Computed values

* Pd14RhMn (Amm2): r2SCAN E_form -0.1 eV atom⁻¹
* GdNaCs2P2 (Ibam): r2SCAN+rVV10 compression modulus 25 GPa
* Ag2NbHfGe4 (P4mm): r2SCAN intensity reflection coefficient at 450 nm 55 %, intensity reflection coefficient at 550 nm 60 %, intensity reflection coefficient at 633 nm 60 %, intensity reflection coefficient at 650 nm 60 %
* In3Pt4CaSr2 (P-4m2): r2SCAN worst-axis ρ_0λ 21.3 ×10⁻¹⁶ Ω m²
* Ir5Ta4 (I4/mmm): r2SCAN (remark: elastically unstable) theoretical density 19.7 g/cm3
* AcMg2TaN4 (Pmn21): r2SCAN hole mass along the a-axis 0.66 m₀, b-axis hole effective mass 3.7 m₀, hole effective mass along the c axis 13 m₀
* NbTiTe4 (P2/m): r2SCAN+rVV10 ratio of absorption cross-section to particle volume for a small sphere suspended in water at wavelengths of 400 to 700 nm 15 μm²/μm³, ratio of absorption cross-section to particle volume for a small sphere suspended in water at wavelengths of 700 to 1350 nm 7.1 μm²/μm³
* SnTlKF6 (P-31c): HSE06 calculated bandgap energy 5.6 eV
* CaFeV(P2O7)2 (P1): r2SCAN+U effective mass of holes at 3° to the a-axis 7.0 m₀, hole effective mass m_h* at 18° to the [1−11] axis 46 m₀
* Sr3Pt2Si4 (C2/m): r2SCAN Bader partial charge averaged over Sr sites 1.42 e, Bader partial charge averaged over Pt sites -1.95 e, Bader partial charge averaged over Si sites -0.09 e
* SnCu2Pa (P6_3/mmc), Mössbauer signal from 119Sn nuclei: r2SCAN Sn isomer shift relative to CaSnO3 or SnO2 1.53 mm/s, Mössbauer quadrupole splitting of tin 0.64 mm/s, V_zz(Sn) -7.73 ×10²¹ V/m², tin electric field gradient (EFG) asymmetry parameter 0.00
* K2TeClF5 (P2_1/c): r2SCAN K 3p orbital occupancy per atom 6.0, mean energy of the filled potassium 3p states measured from the valence band edge -10.94 eV, Te 5s orbital occupancy per atom 1.6, mean energy of the filled tellurium 5s states measured from the valence band edge -8.31 eV, Te 5p orbital occupancy per atom 1.5, mean energy of the filled tellurium 5p states measured from the valence band edge -5.15 eV